Calculated properties

formula & space group & case & method & remark & result \\
\hline
stack of monoclinic HfO2(010) between Mo(110) electrodes & - & - & r²SCAN & one small model of the interface & excess Bader electrons on the electrode per unit interface area -1.88 per nm² \\
amorphous SiO$_{2}$ with a methylated surface, used as a model of SiOCH, having 2.8 Si-CH$_{3}$ and 1.4 OH per square nanometer & - & MoCl5 adsorbed on a full inhibitor layer of acetic acid (bound by AcOH + OH* → C2H3O2* + H2O; 0.7 per nm²), at a gas pressure of 10 Pa, in a 1.45 nm² simulation cell & transition-state theory on HSE06-D3(BJ)//r2SCAN+rVV10 & not checked against measurements; one patch of a glass that a learned potential made; the slab may have a lower form; with estimated vibrations & base-10 logarithm of the equilibrium fractional coverage of the intact adsorbate at 400 °C, without reactions -8.6 \\
gaseous MoF3Cl2⁻ & - & triplet, anion of: dichlorotrifluoromolybdenum & ωB97X-D3(BJ) & - & zero-point energy 0.235 eV; lowest harmonic vibrational frequency 108 cm^-1; maximum harmonic vibrational wavenumber 682 cm^-1 \\
wurtzite AlN co-doped with Ca (16.7% of cation sites) and Ti (16.7% of cation sites) & - & (0001)-oriented film at -3% biaxial strain, single Al$_{32}$Ca$_{8}$Ti$_{8}$N$_{48}$ special quasirandom structure & LDA & the same calculation in r2SCAN+rVV10 missed its lab check & in-plane optical dielectric constant (perpendicular to c) 5.63; electronic dielectric constant along [0001] 5.86 \\
amorphous In-Ga-Zn oxide (In:Ga:Zn = 2:1:1) & - & O atom (bonded to 1 In, 1 Ga and 2 Zn; 3.35 Å from the defect) at an O vacancy holding two H (charge +2; as one H on metal and a hydroxyl; the missing O was bonded to 1 In, 1 Ga and 1 Zn; nearest metals Ga at 1.8 Å, Zn at 2.1 Å, In at 2.1 Å, Ga at 3.0 Å and Zn at 3.6 Å) & r²SCAN & not checked against measurements; a learned potential made the glass; includes a lasting rearrangement of the glass; without the cell's charged background, about 0.2 eV higher per unit of positive charge; with the core hole its sign may differ & O 1s XPS binding energy shift (initial-state approximation) referenced to the mean of all O sites in the defect-free film -0.28 eV; O 1s BE shift (initial state only, same atom, defective minus pristine) 0.06 eV \\
amorphous MoO$_{3}$ slab with a surface OH density of 4.1 per nm², modeling the native oxide on molybdenum & - & reaction C6H6N* + H2O → aniline + OH* at a full inhibitor layer of aniline (bound by aniline + OH* → C6H6N* + H2O; 2.7 per nm²), 1.46 nm² of surface per supercell & rev-vdW-DF2//r2SCAN+rVV10 & r2SCAN+rVV10 missed its lab check on layers' densities and losses; from a constrained structure, not a true saddle; one patch of a glass that a learned potential made & reaction barrier from the adsorbed state 0.60 eV; transition-state energy referenced to the reactants at infinite separation 0.16 eV \\
free-standing h-BN monolayer with an Bi adatom & - & - & HSE06 & such sites, shapes and spins missed their lab check & total spin magnetization for charge state +1 2 μB; d(Bi–N) to the nearest neighbour at q = +1 2.38 Å; Bader net charge on bismuth in charge state +1 0.71 e; total spin magnetization for charge state 0 3 μB; total spin magnetization for charge state -1 2 μB; d(Bi–B) to the nearest neighbour at q = -1 2.69 Å \\
NH$_{2}$/NH-terminated β-Si$_{3}$N$_{4}$(0001) with 6.0 NH$_{2}$ nm⁻² and 6.0 NH nm⁻² & - & Hf atom (in H7HfIN3Si; bonded to 3 N, and to 4 N of the surface) of the adsorbed product of the step Hf-N-H* + SiH2I2 → Hf-N-SiH2I* + HI (earlier: HfCl4 binds at N-H and loses Cl as HCl, then NH3 replaces the grafted group's Cl with NH2, releasing HCl (three times)), surface concentration Γ = 0.67 nm⁻² & r2SCAN on r2SCAN+rVV10 geometries & the product may have lower forms & atoms-in-molecules (AIM) charge on Hf in the ground state 2.51 e; atoms-in-molecules (AIM) charge on Hf with the core vacancy present and its charge counted 2.55 e; ΔN$_{Bader}$ of the adsorbate (core-hole state minus ground state, overestimates charge transfer) 0.46 \\
bare monoclinic HfO2(-111) & - & ordered monolayer of the carboxylic acid C12H24O2 (R-COOH → RCOO* + H*, R = undecyl, H* on a surface anion) & rev-vdW-DF2 & this kind of calculation missed its lab check & grafting density that minimizes the energy per molecule (candidates 2.29 and 4.58) 2.29 molecules/nm² \\
gas-phase dissociation Rh(MeCp)2⁺ → Rh(MeCp) + MeCp⁺ & - & - & ωB97M-V//ωB97X-D3(BJ) & not checked against measurements; a ground state's spin is unsure & ΔE$_{diss}$(0 K) 7.09 eV \\
slab model of the monoclinic ZrO$_{2}$ ($\bar{1}$11) surface (P21/c, free-standing, 5 cation layers) & - & adsorbate density 4 HF/44 Å² on each face & one-shot HSE06 on r2SCAN+rVV10 orbitals and geometries & not checked against measurements; sensitive to the arrangement of H & IP − IP_bare (each from the bulk valence band edge and averaged over both faces) -0.42 eV \\
amorphous TiO$_{2}$ film surface with an areal OH density of 4.1/nm² & - & reaction [C5H7O2]* + Ru(tmm)(CO)3 → [C5H7O2]Ru(tmm)(CO)2* + CO (Ru(tmm)(CO)3 = tricarbonyl(trimethylenemethane)ruthenium) at a full inhibitor layer of acetylacetone (enol) (bound by Hacac + OH* → C5H7O2* + H2O; 2.0 per nm²), at a gas pressure of 10 Pa, in a 1.46 nm² simulation cell & transition-state theory on HSE06-D3(BJ)//r2SCAN+rVV10 & not checked against measurements; one patch of a glass that a learned potential made; with estimated vibrations & k$_{B}$ T² d ln k/dT for the reaction from the adsorbed state at 250 °C 1.82 eV; log10 k$_{fwd}$ (k$_{fwd}$ in s⁻¹, adsorbed reactant) at 250 °C -4.8; decadic logarithm of the reverse reaction rate constant, k in s⁻¹, at 250 °C 9.7; Arrhenius activation energy of the gaseous product's desorption step, 250 °C 0.18 eV; log10 of the first-order rate constant for desorption of the gaseous product in s⁻¹ at 250 °C 10.9; log10 of the reactive sticking coefficient at 250 °C -14.5 \\
gas-phase dissociative ionization e⁻ + SiEt(OMe)3 → SiEt(OMe)2 + OCH3⁺ (rearranged) + 2 e⁻ & - & - & PBE0-D3(BJ)//ωB97X-D3(BJ) & not checked against measurements & 0 K thermochemical threshold energy 12.29 eV \\
threefold-coordinated As with a dangling bond, bonded to one As, one Ga and one In, near the interface of Al$_{2}$O$_{3}$ on the As-terminated In$_{0.5}$Ga$_{0.5}$As(001) surface & - & 1.3 Å into the In0.5Ga0.5As from interface 1, the upper As-terminated (001) face of In0.5Ga0.5As against Al2O3, total charge 0, reaction: As-H + HF → As-F + H2 & r2SCAN + harmonic transition-state theory & one path at one site in one model; an end point may not be fully relaxed; more than one step, with one saddle converged; only H's modes are counted, with one too many at the saddle; no tunnelling; not checked against measurements & factor by which the reverse reaction is faster with hydrogen than with deuterium at 125 °C 1.0; factor by which the reverse reaction is faster with hydrogen than with deuterium at 400 °C 1.0 \\
CuAu-I Ga$_{0.5}$Al$_{0.5}$As & - & copper replacing gallium (Cu$_{\mathrm{Ga}}$), alloy with an ordered atomic arrangement & r2SCAN with HSE06 band edges & such peaks were too low in GaN; this method missed its lab check on levels & luminescence peak if a centre of charge -1 captures an electron radiatively 0.84 eV \\
scission of surface-bound Rh(CH$_{3}$)(CO)$_{2}$ into surface-bound Rh(CO)$_{2}$ and CH$_{3}$ on Rh(111) & - & - & rev-vdW-DF2 & this method puts whole depositions too far uphill & reaction energy for separately adsorbed reactants and products -0.12 eV \\
rutile tin dioxide & P4$_{2}$/mnm & nitrogen replacing oxygen (N$_{\mathrm{O}}$), -1 charge state, 1 × 10²⁰ defects per cm³, excluding scattering by free carriers, isotropic average & PBEsol (partly with r2SCAN force constants) + T-matrix and Boltzmann transport & the same calculation in r2SCAN missed its lab check on dopants that give free carriers; the defect's scattering is probably a little low & LTC at 300 K with a 20 nm boundary MFP 10.4 W/(m K); LTC at 300 K with a 100 nm boundary MFP 19.3 W/(m K); LTC at 300 K with a 1000 nm boundary MFP 29.6 W/(m K) \\
AlClI2 adsorbed on Al-terminated Al3Ta(110) & - & - & detailed balance with unit sticking on rev-vdW-DF2 & this method missed its lab check on binding energies & log10(k$_{des}$/s⁻¹) at 200 °C -9.1; log10(k$_{des}$/s⁻¹) at 300 °C -4.5; log10(k$_{des}$/s⁻¹) at 400 °C -1.3 \\
BaNi$_{2}$Ge$_{2}$ & I4/mmm & r2SCAN-relaxed structure & r2SCAN + Boltzmann transport with a constant relaxation time & this method missed its lab check on Hall coefficients for a constant mean free path; so anisotropic that a polycrystal's value can lie far from the mean & weak-field ordinary Hall coefficient at 295 K with the magnetic field along the a axis 1.86 ×10⁻¹⁰ m³/C; normal Hall coefficient at 295 K in a weak magnetic field parallel to c (negative for n-type conduction) 0.840 ×10⁻¹⁰ m³/C; ordinary R$_{H}$ at 295 K (low-field limit, directional average, negative if electron-like) 1.52 ×10⁻¹⁰ m³/C \\
SiHBr/MoSi$_{2}$(110) (tetragonal phase, Mo/Si-terminated) & - & - & RPBE//rev-vdW-DF2 & the same calculation in rev-vdW-DF2 missed its lab check; some starts fell apart, so it may be short-lived & reaction energy to form it from the gases SiH$_{4}$, HBr and H$_{2}$ -1.33 eV \\
surface reaction Al(CH$_{3}$)$_{2}$BrCl* + ScBr$_{2}$* ⟶ Al(CH$_{3}$)BrCl* + Sc(CH$_{3}$)Br$_{2}$* on the Al/Sc-terminated Al$_{3}$Sc(111) slab & - & - & r2SCAN+rVV10//rev-vdW-DF2 & the same calculation in rev-vdW-DF2 missed its lab check; the saddle is only one stage's, and another may be higher; DFT didn't follow the whole path & activation barrier from reactants adsorbed at infinite separation 1.01 eV \\
the gas-phase dissociative ionization e⁻ + SnMe3F → SnMe2F + CH3⁺ + 2 e⁻ & - & - & CCSD(T)//ωB97X-D3(BJ) & not checked against measurements & 0 K thermochemical threshold energy 12.82 eV \\
amorphous indium zinc oxide with an atomic In:Zn ratio of 1:5 & - & O atom (neighbours Zn at 1.94 Å (which has 4 O), Zn at 2.00 Å (4 O), Zn at 2.09 Å (5 O), In at 2.17 Å (5 O)), non-defective cell, melt-quench realization 2 & LAK ΔSCF on r2SCAN geometries & not checked against measurements; a learned potential made the glass & core-electron binding energy shift ΔCEBE of O 1s from the O mean in the defect-free film 0.16 eV \\
bare W(110) surface & - & one impact of a neutral 15 eV Ar atom, normally incident, aimed 0.87 Å from a top-layer W atom and 0.84 Å from one 2.1 Å deep, substrate temperature 0 K, depths relative to the highest substrate atom, negative above it & r2SCAN molecular dynamics & one trajectory, not a mean & rise in potential energy 1.3 fs into the simulation -0.03 eV; rise in potential energy 8.9 fs into the simulation -0.01 eV; rise in potential energy 16.6 fs into the simulation 0.20 eV; rise in potential energy 24.4 fs into the simulation 1.21 eV; rise in potential energy 32.9 fs into the simulation 7.13 eV; rise in potential energy 37 fs into the simulation 10.88 eV \\
wz-GaN with a cation-site Sc concentration of 50% & - & (0001) film, biaxial strain ε = -1%, one Ga$_{24}$Sc$_{24}$N$_{48}$ quasirandom cell, no domain walls & LDA & not checked against measurements & piezoelectric stress constant e33 2.52 C/m2; piezoelectric stress constant e31 -0.66 C/m2; piezoelectric stress constant e15 -0.25 C/m2; e$_{31}$,f -2.82 C/m2 \\
sinoite (disilicon dinitride oxide) & - & fluorine replacing oxygen paired with a vacancy on the silicon sublattice (F$_{\mathrm{O}}$–V$_{\mathrm{Si}}$), ground-state structure at each charge state q & HSE06 & the supercell may bias an open shell's anisotropy; not checked against measurements & ∂E^f/∂ε$_{biax}$, (001) plane, tensile ε > 0, q = -2, E$_{F}$ = VBM -194 meV/%; strain derivative of the defect formation energy under uniaxial tension along [100], charge state -2, Fermi level at the VBM -90 meV/% \\
the intermediate in the aqueous oxidation of the Si-Si bond of Si(OSiH3)2(SiH3)-SiH3 (a cluster model of silicon under its native oxide) by HO2⁻ & - & 3 further explicit waters, etchant at 1 mol/L, multistep oxidation; at this point: adduct & B3LYP-D4/C-PCM & - & internuclear distance of the scissile Si–Si bond to the leaving group 2.363 Å \\
thermal ALD of RhSi on Si-terminated MnP-type RhSi(011) (axes b < a < c) from Rh(Me-amd)(CO)2, then SiH2I2 & - & doses: 10 Pa for 2 s then 100 Pa for 10 s, with 5 s purges, Me-amd: N,N'-dimethylacetamidinate & a mean-field microkinetic model on rev-vdW-DF2 (worse than guessing on published processes) & this model missed its lab check; growth from the precursor alone may be false; the precursor already loosens a ligand as it lands; the model has no sink for the precursor's carbon, so any that stays limits growth; by-products leave only because the model's crowding weakens their binding; unlimited, CVD-like growth from an endless supply of gas, off the film's composition, with solid C favoured & net growth per cycle of rhodium at a deposition temperature of 300 °C 380 atoms/nm²; net growth per cycle of silicon at a deposition temperature of 300 °C 2.7 atoms/nm²; net growth per cycle of rhodium at a deposition temperature of 400 °C 14000 atoms/nm²; net growth per cycle of silicon at a deposition temperature of 400 °C 35 atoms/nm² \\
BaPtSi & P2$_{1}$3 & r2SCAN-relaxed structure & LAK + Boltzmann transport with a constant mean free path & the same calculation in r2SCAN missed its lab check & Hall carrier density at 295 K from the absolute value of the average Hall coefficient 0.462 ×10²² cm⁻³; carrier Hall mobility normalised to a mean free path of 1 nm at 295 K 3.15 cm² V⁻¹ s⁻¹ \\
the gas-phase ligand exchange WBr5 + Si2H6 → WHBr4 + SiH3SiH2Br & - & - & transition-state theory with Eckart tunneling on PW6B95-D3(BJ)//ωB97X-D3(BJ) & not checked against measurements; strong spin-orbit coupling is left out & common logarithm of the high-pressure limiting rate coefficient in cm³ molecule⁻¹ s⁻¹ at 100 °C -20.7; common logarithm of the high-pressure limiting rate coefficient in cm³ molecule⁻¹ s⁻¹ at 200 °C -19.5; common logarithm of the high-pressure limiting rate coefficient in cm³ molecule⁻¹ s⁻¹ at 300 °C -18.7; common logarithm of the high-pressure limiting rate coefficient in cm³ molecule⁻¹ s⁻¹ at 400 °C -18.2 \\
formation of Ti(OH)$_{2}$(OOH)(OP(O)(OH)$_{2}$) and Ti(OH)$_{3}$(NH$_{2}$) from Ti(OH)$_{2}$(OOH)(NHTi(OH)$_{3}$) and H$_{3}$PO$_{4}$ in water & - & non-ionized species at 1 mol·L⁻¹ in pure water, solvent not modeled explicitly & LC-ωPBE-D3(BJ)/SMD//B3LYP-D4 & checked against only a few measurements & Δ$_{r}$G(25 °C) -73.4 kJ mol⁻¹ \\
gaseous MoO2MeCl⁻ & - & doublet, anion of: chloro(methyl)dioxomolybdenum & ωB97X-D3(BJ) & - & bond angle ∠(O–Mo–O) 119 degrees \\